DFT results

According to EAM (force field), Co<sub>2</sub>PdNi<sub>2</sub> [I4mm] (remark: without LO-TO splitting) has a highest zone-center phonon frequency of 293 cm-1. According to PET-OMat-S (machine-learned potential), Hf<sub>8</sub>C<sub>5</sub> [R-3m] has an elastic constant C44 of 89.40 GPa and a Poisson's ratio (Hill average) of 0.249. According to DFT-LDA, the (11-20) surface plane of InGaPAs [R3m] (film 8.3 angstroms in thickness) (remark: doubtful: it includes the strain energy of another functional's geometry) has a surface energy of 0.8 J/m2. According to GGA-PBEsol, neutral antisite silicon on the tellurium sublattice (Si<sub>Te</sub>) in Hf<sub>2</sub>GeSiTe<sub>2</sub> [P-4m2] (supercell size: 24 atoms, reference: pure elements) has a formation energy of 1.7 eV. At the GGA-PBEsol level, ReTe<sub>2</sub> [Pa-3] (remark: doubtful: it includes the strain energy of another functional's geometry) shows a formation energy of 0.2 eV/atom. At the PET-OMat-S (machine-learned potential) level, a neutral Mg-on-Pr antisite in Mg2Pr [Fd-3m] (24-atom cell, Mg-rich) shows a formation energy of 0.0 eV. At the SevenNet-0 (machine-learned potential) level, an aluminum-for-magnesium substitution (Al<sub>Mg</sub>) in MgCdSSe [P3m1] (1 in every 9 substituted) shows a substitution energy of 0.4 eV. According to r2SCAN meta-GGA, YAgW<sub>2</sub>O<sub>8</sub> [C2/m] (remark: doubtful: it includes the strain energy of another functional's geometry) has a formation energy of -2.5 eV/atom.